Computed values

formula; space group; system; theory; remark; largest screened d-shell local moment in the paramagnetic phase [μ_B]; largest instantaneous d-shell magnetic moment [μ_B]
rhombohedral CrZrCN; R3m; (11-20) slab, 4.7 Å film; PBEsol+DMFT; not the ground state; 2.003; 2.577